First-principles data

Compound & Case & Functional & Remark & Result \\
\hline
amorphous InGaZnO4 of low density (5.53 g/cm³) & O atom (bonded to 2 In and 1 Zn; 2.88 Å from the defect) at an O vacancy holding one H (charge -1; as H on metal; the missing O was bonded to 1 Ga and 3 Zn; nearest metals Zn at 2.0 Å, Ga at 2.2 Å, Zn at 2.5 Å, Zn at 2.5 Å and Zn at 2.7 Å) & LAK on r2SCAN geometries & such values missed their lab check; a learned potential made the glass; it may ionize in a larger cell; metals trap two of the electrons, and in HSE06 such forms are almost never as stable as charge +1 & ¹⁷O quadrupole coupling constant (C_Q) 4.44 MHz \\
amorphous In-Ga-Zn oxide (In:Ga:Zn = 2:1:1) & O atom (bonded to 2 In and 1 Ga at 1.87 to 2.25 Å), defect-free, quenched sample 4 & DFT-r2SCAN & such values missed their lab check; a learned potential made the glass & ¹⁷O quadrupole coupling constant (C_Q) 4.60 MHz; quadrupolar asymmetry parameter η$_{Q}$ 0.43 \\